{"formula": "stishovite (SiO2)", "sg": "P42/mnm", "case": "(110) surface, 14.8 Å film", "measured": "SiO2 (amorphous): ionisation energy 9.4 eV", "xc": "PBE+D3(BJ)", "ionization potential [eV]": 8.0}